AlIn2N3 (space group Cmc21, no. 36) / r²SCAN+rVV10 / electron mass in the lightest direction 0.16 mₑ / electron mass in the heaviest direction 0.17 mₑ / electrons' distance to the next band at their edge 2.74 eV / electrons' least distance to the next band, among the states near their edge 2.65 eV / distance from the electrons' edge to the other spin's 0.00 eV / hole mass in the lightest direction 1.55 mₑ
HgMgSe2 (space group I-42d, no. 122) / r2SCAN / electron mass in the lightest direction 0.15 mₑ / electron mass in the heaviest direction 0.15 mₑ / electrons' distance to the next band at their edge 2.03 eV / electrons' least distance to the next band, among the states near their edge 1.92 eV / distance from the electrons' edge to the other spin's 0.00 eV / hole mass in the lightest direction 1.00 mₑ
CdGeN2 (space group Pna21) / r2SCAN / electron mass in the lightest direction 0.16 mₑ / electron mass in the heaviest direction 0.17 mₑ / electrons' distance to the next band at their edge 3.03 eV / electrons' least distance to the next band, among the states near their edge 2.95 eV / distance from the electrons' edge to the other spin's 0.00 eV / hole mass in the lightest direction 0.82 mₑ
CdIn2GeN4 (space group I-42m) / r2SCAN / electron mass in the lightest direction 0.07 mₑ / electron mass in the heaviest direction 0.08 mₑ / electrons' distance to the next band at their edge 3.01 eV / electrons' least distance to the next band, among the states near their edge 2.93 eV / distance from the electrons' edge to the other spin's 0.00 eV / hole mass in the lightest direction 0.70 mₑ